DFT results

[scalar-relativistic CCSD(T)] free pair of neutral iron and cobalt atoms, lowest state found, referenced to the free atoms (remark: not checked against measurements; less sure, as one determinant describes the pair poorly): interaction energy at a separation of 0.8 Å = 180.3 eV, interaction energy at a separation of 1.5 Å = 4.035 eV, interaction energy at a separation of 1.6 Å = 1.800 eV, interaction energy at a separation of 1.8 Å = 0.028 eV